With DD-r²SCANH with spin-orbit coupling, we obtain for ordered CuGa$_{0.5}$Al$_{0.5}$Se$_2$ in I$\bar{4}$, No. 82 an excess of the smallest direct bandgap over the fundamental bandgap at the DD-r2SCANH level of 0.00 eV. Calculations on CsKAs2O6 in C2 with DD-r²SCANH with spin-orbit coupling yield an excess of the smallest direct bandgap over the fundamental bandgap at the DD-r2SCANH level of 0.18 eV. Calculations on IOY in P4/nmm, No. 129 with DD-r²SCANH with spin-orbit coupling yield an excess of the smallest direct bandgap over the fundamental bandgap at the DD-r2SCANH level of 0.19 eV. With DD-r²SCANH with spin-orbit coupling, we obtain for Cs$_2$F$_6$IrNa in P$\bar{3}$m1, No. 164 an excess of the smallest direct bandgap over the fundamental bandgap at the DD-r2SCANH level of 0.00 eV. Calculations on AuCsS$_2$Te in C2/c, No. 15 with DD-r²SCANH with spin-orbit coupling yield an excess of the smallest direct bandgap over the fundamental bandgap at the DD-r2SCANH level of 0.32 eV. With DD-r²SCANH with spin-orbit coupling, we obtain for CsLaTe$_2$ in R$\bar{3}$m, No. 166 an excess of the smallest direct bandgap over the fundamental bandgap at the DD-r2SCANH level of 0.53 eV. With DD-r²SCANH with spin-orbit coupling, we obtain for Cs$_2$S$_3$Sn in C2/m, No. 12 an excess of the smallest direct bandgap over the fundamental bandgap at the DD-r2SCANH level of 0.00 eV. Calculations on SrBi2O6 in P63/mcm with DD-r²SCANH with spin-orbit coupling yield an excess of the smallest direct bandgap over the fundamental bandgap at the DD-r2SCANH level of 0.25 eV. Calculations on Cl$_6$CuInRb$_2$ in Fm$\bar{3}$m, No. 225 with DD-r²SCANH with spin-orbit coupling yield an excess of the smallest direct bandgap over the fundamental bandgap at the DD-r2SCANH level of 0.00 eV. With DD-r²SCANH with spin-orbit coupling, we obtain for B$_2$O$_6$RbTa in Pmn2$_1$, No. 31 an excess of the smallest direct bandgap over the fundamental bandgap at the DD-r2SCANH level of 0.33 eV. Calculations on F$_5$Fr$_2$NbO in I4mm, No. 107 with DD-r²SCANH with spin-orbit coupling yield an excess of the smallest direct bandgap over the fundamental bandgap at the DD-r2SCANH level of 0.00 eV. Calculations on BaTe$_2$ in I4/mcm, No. 140 with DD-r²SCANH with spin-orbit coupling yield an excess of the smallest direct bandgap over the fundamental bandgap at the DD-r2SCANH level of 0.80 eV.